Calculated properties

* near-interfacial V_O defect containing 2 added H atoms, m-HfO2(001) on a-SiO2, 0.2 Å from interface 1, on the monoclinic HfO2 side: r²SCAN (remark: one site in one model; a metastable level in HSE06; the same calculation in HSE06 missed its lab check) CTL (0/-1) relative to the m-HfO2 VBM 4.45 eV, CTL (-1/-2) relative to the m-HfO2 VBM 4.12 eV